Calculated properties

Crystal, Space group, Case, Method, Remark, Result, measured
Tl2Sr3O6, No. 55, -, DFT-r2SCAN, -, enthalpy of formation -2.03 eV per atom, -
Tm2CoSi2, No. 12, -, DFT-r2SCAN, -, density 8.39 g/cm³; formation energy ΔEcp relative to the most competing phases 2 meV per atom; DOS at the Fermi level 0.48 per eV per atom, -
FePt5, Cmmm, neutral Fe vacancy, DFT-r2SCAN, -, total magnetic moment difference (cell with one vacancy minus perfect cell) -5.08 μB, -
MnCuAl2, No. 139, (112) facet, DFT-r2SCAN, -, specific surface energy 1.21 J/m2, -
SmCrTeO6, No. 163, -, r²SCAN+U+rVV10, -, enthalpy of formation -2.39 eV per atom, -
Na2ZnSnO4, P2/m, (111) surface, r²SCAN+rVV10, -, IP 5.00 eV, -
MgCd2ZnSe4, I-4, K on Cd's site, "the study of a defect (r²SCAN+rVV10, against HSE06's band edges, with one trapped carrier's self-interaction removed)", -, defect formation energy at mid-gap under the most favorable growth conditions 1.54 eV, -
MgO, No. 221, (110) facet, r²SCAN+rVV10, -, electron affinity (semilocal DFT) 0.72 eV; semilocal ionization energy 4.30 eV, "MgO (Fm-3m): electron affinity = 1 eV, ionisation energy = 6.7 eV (MIES)"
NaSnN, P63mc, -, "the study of doping limits (r²SCAN, against HSE06's band edges)", -, E_CBM − E_pin for n-type doping -0.60 eV; p-type doping limit above the VBM 0.07 eV, -
CaAl2Si2-type BaMg2As2, -, (20-21) facet, r²SCAN+rVV10, -, specific surface energy 0.75 J/m2, -
DyRhO3, No. 62, (001) facet, DFT-r2SCAN, -, specific surface energy 1.91 J/m2, -
Sr3Sn4Sb, I4/mcm, (100) surface, r²SCAN+rVV10, -, workfunction 3.49 eV, -
LaPd6Sn4, No. 187, -, DFT-PBEsol, -, enthalpy of formation -0.68 eV per atom, -
Hg7Cd24NbTe32, No. 8, -, r²SCAN+rVV10, -, atomic volume 34.6 A^3/atom, -
LuAl7Si16O40(O2)4, P1, -, r²SCAN+rVV10, -, shear modulus G 36 GPa; Young's modulus 91 GPa, -
Sc4Ir3Zn, No. 139, -, DFT-r2SCAN, -, computed bandgap 0.00 eV, -
Cr2VO6, P42/mnm, -, DFT-r2SCAN, -, atomic volume 9.6 A^3/atom, -
Ag4Zn7In4SnTe16, No. 82, -, DFT-HSE06, -, computed bandgap 0.36 eV, -
MgAu2Ga, No. 194, -, r²SCAN+rVV10, -, incompressibility 113 GPa, -
Ba12La8ZrTi7Nb8O60, No. 156, -, DFT-r2SCAN, -, atomic volume 13.5 A^3/atom, -
L12 Zr3Al, -, -, DFT-r2SCAN, -, density 5.95 g/cm³; cohesive energy 5.48 eV per atom; DOS at the Fermi level 0.682 per eV per atom, density = 5.971 g/cm³ (X-ray density)
As2SeS2, No. 14, (010) facet, DFT-r2SCAN, "on (010), next to As and S", r2SCAN H2(g) dissociative chemisorption barrier 1.619 eV; r2SCAN dissociative adsorption energy of H2 (adjacent fragments) 1.04 eV; H2 dissociation TS energy (r2SCAN) 1.62 eV, -
ThSi2, P6/mmm, (10-10) surface, DFT-r2SCAN, -, specific surface energy 0.98 J/m2, -
CeAu4Zn2, No. 139, (110) facet, PET-MAD, -, MLIP molecular adsorption energy of H2O (MLIP-relaxed structures) -1.03 eV, -
La5RuSn2, Pbam, (100) surface, r²SCAN+rVV10, -, workfunction 2.56 eV, -
Cd2SnGeP4, No. 82, -, r²SCAN+rVV10, -, elongation of the Wulff polyhedron 1; equilibrium morphology flatness 1.01; fractional area of the dominant set of symmetry-equivalent faces on the Wulff polyhedron 26 %; mean surface energy of the equilibrium morphology 0.88 J/m2; energy of formation for a particle 5 nanometres in size 0.005 eV per atom; Wulff shape sphericity Ψ 0.96, -
La2MgNi2, No. 127, "(101) facet, spin-paired calculation", DFT-r2SCAN, -, workfunction 2.76 eV, -
Mn2Al2Sb, C2/m, (20-1) surface, DFT-r2SCAN, perhaps lowered by a distortion, specific surface energy 0.77 J/m2, -
LiNi3Ga, Pnma, -, DFT-r2SCAN, -, atomic volume 11.2 A^3/atom, -
Ga16Al16As31P, No. 42, -, r²SCANh, -, enthalpy of formation -0.57 eV per atom, -
Nb3B2, No. 127, -, DFT (LDA), -, magnetic moment per atom 0.00 μB per atom, -
Sc4NiCuSi6, No. 42, -, DFT-r2SCAN, -, mean formation energy of a set of vacancies 1.62 eV, -